First-principles data

| Compound | System | Theory | Remark | Result |
|---|---|---|---|---|
| amorphous In-Ga-Zn oxide (In:Ga:Zn = 1:3:2) | O atom (bonded to 2 Ga and 1 Zn at 1.83 to 1.96 Å) (the higher in coupling of 2 such), defect-free, quenched sample 7 | r2SCAN with semicore states | such values missed their lab check; a learned potential made the glass | ¹⁷O quadrupole coupling constant (C_Q) 5.12 MHz |
| amorphous indium gallium zinc oxide with an atomic ratio of In:Ga:Zn = 5:1:6 | O atom (bonded to 3 In and 1 Zn; 2.40 Å from the defect) at interstitial H (charge -1; as H on metal; nearest metals Zn at 1.6 Å, Zn at 1.7 Å, In at 2.7 Å, In at 3.4 Å and Ga at 3.6 Å) | HSE06 on r2SCAN geometries | such values missed their lab check; a learned potential made the glass; usually not the lowest form at this charge; includes a lasting rearrangement of the glass | ¹⁷O quadrupole coupling constant (C_Q) 2.88 MHz |
| amorphous indium gallium zinc oxide with an atomic ratio of In:Ga:Zn = 4:1:1 | O atom (bonded to 2 In, 1 Ga and 1 Zn; 2.45 Å from the defect) at interstitial H (charge -1; as H on metal; nearest metals Zn at 1.8 Å, In at 1.8 Å, In at 2.8 Å, Ga at 2.9 Å and In at 3.0 Å) | LAK on r2SCAN geometries | such values missed their lab check; a learned potential made the glass; usually not the lowest form at this charge | ¹⁷O quadrupole coupling constant (C_Q) 2.06 MHz |
| a-InGaZnO₄ | O atom (bonded to 1 In and 2 Ga; 2.92 Å from the defect) at an O vacancy holding one H (charge +1; as H on metal; the missing O was bonded to 1 In and 3 Zn; nearest metals Zn at 1.8 Å, Zn at 2.0 Å, In at 2.2 Å, Zn at 2.6 Å and Ga at 3.3 Å) | LAK on r2SCAN geometries | such values missed their lab check; a learned potential made the glass | ¹⁷O quadrupole coupling constant (C_Q) 4.59 MHz |
| amorphous In-Zn-O with In:Zn = 2:1 | O atom (bonded to 3 In and 1 Zn; 3.98 Å from the defect) at interstitial H (charge -1; as a hydroxyl; nearest metals Zn at 2.2 Å, In at 2.6 Å, Zn at 2.9 Å, In at 3.1 Å and In at 3.1 Å) | r2SCAN meta-GGA | such values missed their lab check; a learned potential made the glass; the structure isn't a minimum in HSE06; it may ionize in a larger cell; metals trap two of the electrons, and in HSE06 such forms are almost never as stable as charge +1; includes a lasting rearrangement of the glass; the sign means little, as η is near 1 | ¹⁷O quadrupole coupling constant (C_Q) 2.60 MHz; asymmetry ηQ of the quadrupole coupling tensor 0.96 |
| amorphous In-Zn-O with In:Zn = 1:3 | O atom (bonded to 4 Zn; 3.81 Å from the defect) at an O vacancy holding one H (charge +1; as H on metal; the missing O was bonded to 1 In and 3 Zn; nearest metals Zn at 1.9 Å, In at 2.1 Å, Zn at 2.3 Å, Zn at 2.8 Å and Zn at 3.2 Å) | HSE06 on r2SCAN geometries | such values missed their lab check; a learned potential made the glass | ¹⁷O quadrupole coupling constant (C_Q) 1.41 MHz |
| amorphous Ga-Zn oxide (Ga:Zn = 5:1) | O atom (bonded to 2 Ga and 1 Zn; 3.04 Å from the defect) at interstitial H (charge +1; as a hydroxyl; nearest metals Ga at 2.4 Å, Ga at 2.6 Å, Ga at 2.6 Å, Ga at 2.8 Å and Ga at 3.4 Å) | HSE06 on r2SCAN geometries | such values missed their lab check; a learned potential made the glass; includes a lasting rearrangement of the glass | ¹⁷O quadrupole coupling constant (C_Q) 4.91 MHz |
| amorphous indium gallium zinc oxide with an atomic ratio of In:Ga:Zn = 3:1:1 | O atom (bonded to 4 In at 2.14 to 2.21 Å), defect-free, quenched sample 1 | HSE06 on r2SCAN geometries | such values missed their lab check; a learned potential made the glass | ¹⁷O quadrupole coupling constant (C_Q) 1.15 MHz |
| amorphous In-Ga-Zn oxide (In:Ga:Zn = 2:2:1) | O atom (bonded to 2 In, 1 Ga and 1 Zn; 3.00 Å from the defect) at interstitial H (charge +1; as a hydroxyl; nearest metals Ga at 2.3 Å, Zn at 2.6 Å, Ga at 2.9 Å, In at 3.1 Å and Ga at 3.2 Å) | r2SCAN meta-GGA | such values missed their lab check; a learned potential made the glass; includes a lasting rearrangement of the glass | ¹⁷O quadrupole coupling constant (C_Q) -2.51 MHz; asymmetry ηQ of the quadrupole coupling tensor 0.60 |
| amorphous In-Zn-O with In:Zn = 5:1 | O atom (bonded to 2 In and 1 Zn; 3.02 Å from the defect) at an O vacancy holding two H (charge +2; as one H on metal and a hydroxyl; the missing O was bonded to 4 In and 1 Zn; nearest metals Zn at 2.0 Å, In at 2.3 Å, In at 2.6 Å, In at 2.7 Å and In at 2.8 Å) | LAK on r2SCAN geometries | such values missed their lab check; a learned potential made the glass | ¹⁷O quadrupole coupling constant (C_Q) 4.55 MHz |
| a-In₂O₃ | O atom (bonded to 3 In; 3.09 Å from the defect) at an O vacancy (charge 0; the missing O was bonded to 4 In; nearest metals In at 1.6 Å, In at 1.8 Å, In at 2.2 Å, In at 2.5 Å and In at 3.6 Å) | HSE06 on r2SCAN geometries | such values missed their lab check; a learned potential made the glass | ¹⁷O quadrupole coupling constant (C_Q) -2.49 MHz |
| amorphous indium gallium zinc oxide with an atomic ratio of In:Ga:Zn = 1:1:4 | O atom (bonded to 2 In and 1 Zn; 3.64 Å from the defect) at an O vacancy (charge +2; the missing O was bonded to 1 In, 1 Ga and 1 Zn; nearest metals In at 2.2 Å, Zn at 2.3 Å, Ga at 2.8 Å, Zn at 3.1 Å and Zn at 3.4 Å) | HSE06 on r2SCAN geometries | such values missed their lab check; a learned potential made the glass | ¹⁷O quadrupole coupling constant (C_Q) 5.15 MHz |
| amorphous In-Ga-O with In:Ga = 1:1 | O atom (bonded to 1 In and 2 Ga; 3.28 Å from the defect) at an O vacancy (charge 0; the missing O was bonded to 2 In and 1 Ga; nearest metals In at 1.8 Å, In at 2.3 Å, Ga at 3.0 Å, Ga at 3.1 Å and Ga at 3.3 Å) | r2SCAN meta-GGA | such values missed their lab check; a learned potential made the glass; the sign means little, as η is near 1 | ¹⁷O quadrupole coupling constant (C_Q) 5.02 MHz; asymmetry ηQ of the quadrupole coupling tensor 0.91 |
| amorphous indium gallium zinc oxide with an atomic ratio of In:Ga:Zn = 1:1:2 | O atom (bonded to 1 In, 1 Ga and 1 Zn; 2.63 Å from the defect) at interstitial H (charge -1; as a hydroxyl; nearest metals Ga at 2.4 Å, In at 2.6 Å, Zn at 2.9 Å, Ga at 3.1 Å and Ga at 3.3 Å) | LAK on r2SCAN geometries | such values missed their lab check; a learned potential made the glass; metals trap two of the electrons, and in HSE06 such forms are almost never as stable as charge +1; includes a lasting rearrangement of the glass | ¹⁷O quadrupole coupling constant (C_Q) 5.53 MHz |
| amorphous indium gallium zinc oxide with an atomic ratio of In:Ga:Zn = 2:1:2 | O atom (bonded to 2 In and 2 Zn; 2.95 Å from the defect) at an O vacancy (charge 0; the missing O was bonded to 2 Ga and 1 Zn; nearest metals Ga at 1.4 Å, Ga at 1.7 Å, Zn at 2.0 Å, Zn at 3.0 Å and In at 3.2 Å) | HSE06 on r2SCAN geometries | such values missed their lab check; a learned potential made the glass | ¹⁷O quadrupole coupling constant (C_Q) -3.68 MHz |
| a-Ga₂O₃ | O atom (bonded to 3 Ga; 2.94 Å from the defect) at an O vacancy (charge 0; the missing O was bonded to 3 Ga; nearest metals Ga at 1.5 Å, Ga at 1.6 Å, Ga at 2.5 Å, Ga at 3.3 Å and Ga at 3.3 Å) | LAK on r2SCAN geometries | such values missed their lab check; a learned potential made the glass | ¹⁷O quadrupole coupling constant (C_Q) 6.00 MHz |
| amorphous Ga-Zn oxide (Ga:Zn = 1:2) | O atom (bonded to 1 Ga and 3 Zn; 3.92 Å from the defect) at an O vacancy holding two H (charge +2; as one H on metal and a hydroxyl; the missing O was bonded to 1 Ga and 3 Zn; nearest metals Ga at 1.9 Å, Zn at 1.9 Å, Zn at 2.1 Å, Zn at 2.8 Å and Zn at 3.3 Å) | r2SCAN meta-GGA | such values missed their lab check; a learned potential made the glass | ¹⁷O quadrupole coupling constant (C_Q) 3.00 MHz; asymmetry ηQ of the quadrupole coupling tensor 0.59 |
| amorphous indium gallium zinc oxide with an atomic ratio of In:Ga:Zn = 4:2:3 | O atom (bonded to 1 In and 2 Zn; 3.52 Å from the defect) at an O vacancy holding one H (charge +1; as H on metal; the missing O was bonded to 3 In; nearest metals In at 2.0 Å, In at 2.2 Å, In at 2.2 Å, Ga at 3.0 Å and Zn at 3.1 Å) | r2SCAN meta-GGA | such values missed their lab check; a learned potential made the glass | ¹⁷O quadrupole coupling constant (C_Q) 4.15 MHz; asymmetry ηQ of the quadrupole coupling tensor 0.66 |
| amorphous indium gallium zinc oxide with an atomic ratio of In:Ga:Zn = 1:3:6 | O atom (bonded to 3 Ga; 2.90 Å from the defect) at an O vacancy holding two H (charge +2; as one H on metal and a hydroxyl; the missing O was bonded to 1 Ga and 3 Zn; nearest metals Ga at 1.8 Å, Zn at 2.1 Å, Zn at 2.3 Å, Zn at 2.8 Å and Zn at 3.3 Å) | HSE06 on r2SCAN geometries | such values missed their lab check; a learned potential made the glass; the structure isn't a minimum in HSE06 | ¹⁷O quadrupole coupling constant (C_Q) 5.73 MHz |
| amorphous indium gallium zinc oxide with an atomic ratio of In:Ga:Zn = 10:1:1 | O atom (bonded to 4 In; 3.39 Å from the defect) at interstitial H (charge -1; as a hydroxyl; nearest metals In at 2.6 Å, Ga at 2.7 Å, In at 2.7 Å, In at 2.7 Å and In at 2.8 Å) | r2SCAN meta-GGA | such values missed their lab check; a learned potential made the glass; it may ionize in a larger cell; metals trap two of the electrons, and in HSE06 such forms are almost never as stable as charge +1 | ¹⁷O quadrupole coupling constant (C_Q) 1.38 MHz; asymmetry ηQ of the quadrupole coupling tensor 0.23 |
| amorphous indium gallium zinc oxide with an atomic ratio of In:Ga:Zn = 2:1:1 | O atom (neighbours Zn at 2.01 Å (which has 4 O), In at 2.17 Å (5 O), In at 2.19 Å (5 O), In at 2.42 Å (5 O); 2.49 Å from the defect) at an O vacancy holding two H (charge 0; as two H on metals; the missing O was bonded to 2 In and 2 Zn; nearest metals Zn at 2.0 Å, In at 2.1 Å, In at 2.2 Å, Zn at 2.5 Å and Zn at 3.4 Å) | r2SCAN meta-GGA | such values missed their lab check; a learned potential made the glass | ¹⁷O quadrupole coupling constant (C_Q) 2.44 MHz; asymmetry ηQ of the quadrupole coupling tensor 0.83 |
| amorphous indium gallium zinc oxide with an atomic ratio of In:Ga:Zn = 1:2:1 | O atom (bonded to 1 In and 2 Ga; 2.65 Å from the defect) at an O vacancy (charge +2; the missing O was bonded to 2 In and 1 Ga; nearest metals In at 2.4 Å, Ga at 2.6 Å, Ga at 2.8 Å, In at 3.0 Å and Ga at 3.2 Å) | r2SCAN meta-GGA | such values missed their lab check; a learned potential made the glass | ¹⁷O quadrupole coupling constant (C_Q) 4.35 MHz; asymmetry ηQ of the quadrupole coupling tensor 0.21 |
| amorphous In-Zn-O with In:Zn = 1:5 | O atom (bonded to 1 In and 3 Zn at 1.89 to 2.41 Å), defect-free, quenched sample 2 | r2SCAN meta-GGA | such values missed their lab check; a learned potential made the glass | ¹⁷O quadrupole coupling constant (C_Q) 3.83 MHz; asymmetry ηQ of the quadrupole coupling tensor 0.66 |
| amorphous Ga-Zn-O with Ga:Zn = 2:1 | O atom (bonded to 2 Ga and 1 Zn; 3.62 Å from the defect) at interstitial H (charge +1; as a hydroxyl; nearest metals Zn at 2.3 Å, Ga at 2.4 Å, Zn at 2.6 Å, Zn at 2.8 Å and Ga at 3.1 Å) | r2SCAN meta-GGA | such values missed their lab check; a learned potential made the glass | ¹⁷O quadrupole coupling constant (C_Q) 5.49 MHz; asymmetry ηQ of the quadrupole coupling tensor 0.47 |